Task: estimate the r2SCAN+rVV10 shifted to the HSE06 gap result for C8H6ClI in P1.
Answer: refractive index at long wavelengths 1.93, electronic permittivity 3.73, refractive index at 589 nm 2.02, birefringence at long wavelengths 0.305, birefringence at 589 nm 0.387 and Abbe number 13